Simulation summary

When rhombohedral LiRuS₃ in R3̄ is calculated with PBEsol+DMFT, the maximum long-time d-shell magnetic moment in the paramagnetic phase is 0.201 μ_B, the largest instantaneous d-shell magnetic moment is 1.542 μ_B and the quasi-particle mass in units of the bare band mass is 1.132.
When rhombohedral Al₃Mg₂Rh in R3̄m (under 10 GPa) is calculated with SCAN+rVV10, the volume is 15.1 A^3/atom.
When tetragonal B₇N₄P₃ in I4̄m2 (ε_[100] = +3%, uniaxial) is calculated with PBEsol, the volume is 8.2 A^3/atom.
When monoclinic Ag₂Ba₃Bi₄ in C2/m (in the unit cell of Ba₃Ag₂Sb₄) is calculated with PBEsol (remark: doubtful: a control may not isolate what it is meant to, or may not be quite as described), the nearest-neighbor distance averaged over all atoms is 3.056 Å and the average distance from the Bi site to its 3 nearest neighbors is 3.012 Å.